First-principles data

At the DFT (r2SCAN) level, tetragonal Al3Co2Ti in P4/mmm shows a shear elastic modulus of 103 GPa, an elastic modulus of 250 GPa, a Poisson's ratio ν of 0.22, a density of 5.28 g/cm³, a bulk modulus under hydrostatic loading of 148 GPa and a universal anisotropy factor AU of 0.66.